DFT results

formula; space group; system; theory; remark; result
NbSi2; #180; free-standing 1.13 nm thick (10-11) film, 29 atomic planes thick, silicon outermost on each side, initially 0.67 Å from the silicon plane beneath; RPBE on rescaled r2SCAN geometries; "not checked against measurements; partly reconstructed from the ideal cut"; "excess energy over the bulk crystal (0 K, surplus atoms referred to diamond Si) 0.296 eV/atom; excess energy per nominal surface area (0 K, surplus atoms referred to diamond Si) 1.81 J/m²"
wurtzite AlN; P63mc; Co on Al's site, charge +1, 5 unpaired electrons, no free-carrier scattering, 1e20 defects/cm³, averaged over directions; r2SCAN + T-matrix and Boltzmann transport; "this method missed its lab check on dopants that give free carriers; leaves out scattering by the defect's spin or reorientation"; lattice thermal conductivity at 300 K (with only the defect's mass change) 219 W/(m K)
polar orthorhombic (Pca21) HfO2 with Sr on 6.25% of the cation sites and Nb on 12.5% of the cation sites; -; stress-free, one quasi-random Hf26Nb4Sr2O64 cell; HSE06; not checked against measurements; "Hill bulk modulus 176 GPa; Hill shear modulus 96 GPa"
amorphous Ga2O3; -; "O atom (bonded to 3 Ga; 2.61 Å from the defect) at an O vacancy holding one H (charge -1; as H on metal; the missing O was bonded to 3 Ga; nearest metals Ga at 1.7 Å, Ga at 1.7 Å, Ga at 2.0 Å, Ga at 3.3 Å and Ga at 3.3 Å)"; r2SCAN; "such values missed their lab check; a learned potential made the glass; metals trap two of the electrons"; "quadrupole coupling C_Q of ¹⁷O -4.86 MHz; field-gradient asymmetry η 0.79"
hydroxylated (-111) facet of m-HfO2 bearing 2.3 terminal and 2.3 bridging OH groups plus 2.3 adsorbed H2O per nm²; -; "surface Hf atom (bonded to 6 O, and to F of the adsorbate; 2.0 Å below the adsorbate-free surface's top heavy atom; one of 2 alike) beside intact adsorbed MoF6, adsorbate coverage of 0.76 per nm²"; PBEsol ΔSCF on r2SCAN+rVV10 geometries; "its lab check passed, but had no case like this; a bond of the surface opens; less sure for a transition metal in a compound"; core-level Hf 4f7/2 binding-energy shift (relative to the substrate's own line) 0.25 eV
Si; #227; interstitial Zr at the 90° Shockley partial, Burgers vector 1/6⟨112⟩, line along ⟨110⟩, glide plane (111), core structure: glide set, with the double-period reconstruction, one defect per 15.4 Å of line; r2SCAN; not checked against measurements; "transition level above the bulk valence band (+1/0, at the core) 0.37 eV; transition level above the bulk valence band (+1/0, in the bulk) 0.64 eV; transition level above the bulk valence band (0/-1, in the bulk) 0.70 eV"
BN; #216; Fe substitutional on B, N↑ − N↓ equivalent to 5 μB at q = 0 and 4 μB at q = -1; DD-r2SCAN; such values missed their lab check; "emission width at 0 K (electron capture at charge 0) 0.57 eV; emission width at 0 K (hole capture at charge -1) 0.56 eV"
isolated V adatom on Rh(110); -; -; transition-state theory on PBEsol; "the same calculation in r2SCAN+rVV10 missed its lab check on barriers; the adatom is metastable, as it's lower once it enters or rearranges the surface; functionals disagree on its spin"; "rate per path of hopping in the easiest direction (25 °C) 5.3e+09 s⁻¹; rate per path of hopping in the easiest direction (100 °C) 1.7e+10 s⁻¹; rate per path of hopping in the easiest direction (250 °C) 6e+10 s⁻¹"